Simulation summary

pseudowollastonite (calcium metasilicate) (space group C2/c), Dy on the Ca site (Dy<sub>Ca</sub>), site multiplicity 4, Wyckoff letter e, coordinates 0 0.0 0.25
functional: r²SCAN with HSE06 band edges
remark: 4f levels left out
transition level above valence band (+1/-1): 6.03 eV
transition level below conduction band (+1/-1): 0.51 eV

Cs3LiTi7O16 (space group P1), Ti vacancy, site 1a at 0.2 0.1 0.62
functional: r²SCAN with HSE06 band edges
transition level above valence band (+4/+3): 0.04 eV
transition level below conduction band (+4/+3): 4.52 eV
transition level above valence band (+1/0): 1.35 eV
transition level below conduction band (+1/0): 3.21 eV
transition level above valence band (0/-1): 1.41 eV
transition level below conduction band (0/-1): 3.15 eV

K<sub>4</sub>Na<sub>2</sub>Si<sub>6</sub>O<sub>15</sub> (space group C2/c), H interstitial (H<sub>i</sub>)
functional: r²SCAN with HSE06 band edges
transition level above valence band (+1/-1): 4.37 eV
transition level below conduction band (+1/-1): 1.62 eV

CuAu-ordered copper aluminum sulfide, F on the S site (F<sub>S</sub>)
functional: r²SCAN with HSE06 band edges
transition level above valence band (+1/-1): 1.71 eV
transition level below conduction band (+1/-1): 1.04 eV

2H-molybdenum diselenide (space group P6<sub>3</sub>/mmc), Br on the Se site (Br<sub>Se</sub>)
functional: r²SCAN+rVV10 with HSE06 band edges
remark: The perfect crystal gains by a distortion that a defect or a carrier set off in another calculation, so it is probably unstable at 0 K, and these numbers are for the undistorted form
transition level above valence band (+1/0): 0.96 eV
transition level below conduction band (+1/0): 0.51 eV
transition level above valence band (0/-1): 1.36 eV
transition level below conduction band (0/-1): 0.11 eV

Ag<sub>2</sub>BeSnS<sub>4</sub> (space group I-4), F on the S site (F<sub>S</sub>)
functional: HSE06 hybrid DFT
transition level above valence band (+1/0): 1.08 eV
transition level below conduction band (+1/0): 1.00 eV
transition level above valence band (0/-1): 1.13 eV
transition level below conduction band (0/-1): 0.95 eV

tetragonal silicon disulfide, S vacancy (V<sub>S</sub>)
functional: HSE06 hybrid DFT
transition level above valence band (+2/0): 1.20 eV
transition level below conduction band (+2/0): 3.01 eV
transition level above valence band (0/-1): 3.45 eV
transition level below conduction band (0/-1): 0.75 eV
transition level above valence band (-1/-2): 3.68 eV
transition level below conduction band (-1/-2): 0.52 eV

InGa<sub>2</sub>Te<sub>3</sub> (space group C2/m), F on the Te site (F<sub>Te</sub>), Wyckoff position 4i (0.47, 0, 0.68)
functional: HSE06 hybrid DFT
transition level above valence band (+1/-1): 0.71 eV
transition level below conduction band (+1/-1): 0.91 eV

fluoborite (Mg<sub>3</sub>(BO<sub>3</sub>)F<sub>3</sub>), H interstitial (H<sub>i</sub>)
functional: r²SCAN with HSE06 band edges
transition level above valence band (+1/-1): 4.16 eV
transition level below conduction band (+1/-1): 3.43 eV

AuInS (space group P21/c), In on S's site
functional: HSE06 hybrid DFT
remark: further charges may be stable
transition level above valence band (+3/+2): 0.66 eV
transition level below conduction band (+3/+2): 0.72 eV
transition level above valence band (+2/+1): 0.76 eV
transition level below conduction band (+2/+1): 0.63 eV
transition level above valence band (+1/0): 1.04 eV
transition level below conduction band (+1/0): 0.34 eV

Cs<sub>3</sub>Al<sub>2</sub>Sb<sub>3</sub> (space group P2<sub>1</sub>/m), H interstitial (H<sub>i</sub>)
functional: HSE06 hybrid DFT
transition level above valence band (+1/-1): 0.78 eV
transition level below conduction band (+1/-1): 0.48 eV

Ba<sub>2</sub>MgB<sub>6</sub>O<sub>12</sub> (space group R-3), Tb on the Ba site (Tb<sub>Ba</sub>)
functional: r²SCAN with HSE06 band edges
remark: further charges may be stable; 4f levels left out
transition level above valence band (+1/-1): 5.40 eV
transition level below conduction band (+1/-1): 1.79 eV
transition level above valence band (-1/-3): 6.16 eV
transition level below conduction band (-1/-3): 1.03 eV

Lu3ScO6 (space group R-3), Cr on Sc's site, site 3a at 0 0 0
functional: r²SCAN with HSE06 band edges
remark: Its formation energy is below zero at every Fermi level, so either the crystal takes up this defect in bulk, or a competing phase that would limit it isn't listed
transition level above valence band (0/-1): 5.62 eV
transition level below conduction band (0/-1): 0.33 eV

hafnium dioxide (space group Pca2<sub>1</sub>), Ta on the Hf site (Ta<sub>Hf</sub>)
functional: r2SCAN meta-GGA
remark: some electrons of Ta_Hf(-4) may be the host's own; some electrons of Ta_Hf(-5) may be the host's own; Ta_Hf(-5) may not be converged
transition level above valence band (-4/-5): 4.88 eV

anti-La2O3-type Mg<sub>3</sub>Sb<sub>2</sub>, Li on the Mg site (Li<sub>Mg</sub>), at (0, 0, 0), Wyckoff 1a
functional: HSE06 hybrid DFT
transition level above valence band (0/-1): 0.00 eV
transition level below conduction band (0/-1): 0.62 eV

Sr<sub>3</sub>Ga<sub>2</sub>P<sub>4</sub> (space group C2/c), Nd on the Sr site (Nd<sub>Sr</sub>), site multiplicity 4, Wyckoff letter e, coordinates 0 0.1 0.25
functional: r²SCAN with HSE06 band edges
remark: 4f levels left out
transition level above valence band (+1/0): 1.49 eV
transition level below conduction band (+1/0): 0.28 eV